Ca8NiN2 (C2/m) was studied in r2SCAN, where its log moment slope with log volume equals -1.75 and its hydrostatic bulk modulus equals 33.4 GPa.
Within r2SCAN, intermetallic Mn2IrGa (P4/mmm) is found to have a log moment slope with log volume of 0.66 and a hydrostatic bulk modulus of 156 GPa.
Within r2SCAN, the yttrium manganese boride YMn2B6 (Immm) is found to have a log moment slope with log volume of 2.11 and a hydrostatic bulk modulus of 205 GPa.
Within r2SCAN, the hafnium cobalt silicide Hf3Co2Si3 (Cmcm) is found to have a log moment slope with log volume of 3.53 and a hydrostatic bulk modulus of 177 GPa.
intermetallic Pd5Cu (Cmmm) was studied in r2SCAN, where its log moment slope with log volume equals 11.5 and its hydrostatic bulk modulus equals 179 GPa.
TiRuO4 (Cmmm) was studied in r2SCAN, where its log moment slope with log volume equals 0.28 and its hydrostatic bulk modulus equals 249 GPa.
the lanthanum chromium phosphide LaCr2P2 (I4/mmm) was studied in r2SCAN, where its log moment slope with log volume equals 1.02 and its hydrostatic bulk modulus equals 84.2 GPa.
Within r2SCAN, intermetallic Ti5VGa6 (Immm) is found to have a log moment slope with log volume of 5.54 and a hydrostatic bulk modulus of 123 GPa.